DFT results

O3SrTi (space group P21/m) was studied in r2SCAN meta-GGA, where its mean ε_∞ equals 3.40, its average static dielectric constant equals 9.8, its average polar optical phonon energy ħω_po equals 63 meV and its average phonon energy equals 43 meV. Measurements on O3SrTi (Pm-3m) find a static permittivity of 310 (293 K). Measurements on O3SrTi (perovskite, Pm-3m) find an electronic permittivity of 5.2.
Within r2SCAN meta-GGA, Mo2O8Zr (space group C2/m) is found to have a mean ε_∞ of 4.20, an average static dielectric constant of 16.5, an average polar optical phonon energy ħω_po of 70 meV and an average phonon energy of 48 meV.
Cd2OS (space group Cm) was studied in r2SCAN meta-GGA, where its mean ε_∞ equals 6.16.
HfO8Ti3 (space group P-1) was studied in r2SCAN meta-GGA, where its mean ε_∞ equals 6.20, its average static dielectric constant equals 27.6, its average polar optical phonon energy ħω_po equals 85 meV and its average phonon energy equals 50 meV.
Within r2SCAN meta-GGA, ErNaS2 (space group R-3m) is found to have a mean ε_∞ of 4.80, an average static dielectric constant of 12.6, an average polar optical phonon energy ħω_po of 38 meV and an average phonon energy of 22 meV.
double perovskite Ca2O6SiTi was studied in r2SCAN meta-GGA, where its mean ε_∞ equals 4.61.
Within r²SCAN+rVV10 and r²SCAN, CdHgS2 (space group P-4m2) is found to have a mean ε_∞ of 7.36.
Bi4Cu3La3 (space group I-43d) was studied in r²SCAN+rVV10 and r²SCAN, where its mean ε_∞ equals 25.27.
Within r2SCAN meta-GGA, Ag2ZnIn2S5 (space group Cm) is found to have a mean ε_∞ of 6.49.
Within r²SCAN+rVV10 and r²SCAN, hexagonal In2S4Zn (space group P63mc) is found to have a mean ε_∞ of 6.80. In experiments on In2S4Zn (layered), the electronic permittivity is 6 (in the basal plane, 300 K, infrared).
Ag3Ga2InSe6 (space group I-4) was studied in r²SCAN+rVV10 and r²SCAN, where its mean ε_∞ equals 7.92.
Within r2SCAN meta-GGA, NaSc(BH4)4 (space group Cmcm) is found to have a mean ε_∞ of 2.50.
Within r²SCAN+rVV10 and r²SCAN, Ag2CdGeTe4 (space group I-4) is found to have a mean ε_∞ of 11.70.
Within r2SCAN meta-GGA, α-As2Se3 is found to have a mean ε_∞ of 9.00, an average static dielectric constant of 11.4, an average polar optical phonon energy ħω_po of 21 meV and an average phonon energy of 18 meV. In the lab, As2Se3 (amorphous) shows a static permittivity of 10.2. In the lab, As2Se3 (phase not stated) shows an electronic permittivity of 10.5 (along a, 300 K).
Within r2SCAN meta-GGA, aluminate sodalite Al6O16Sr4W (space group I-43m) is found to have a mean ε_∞ of 2.61.
Within r2SCAN meta-GGA, Ba2CdO6U (space group Fm-3m) is found to have a mean ε_∞ of 4.34.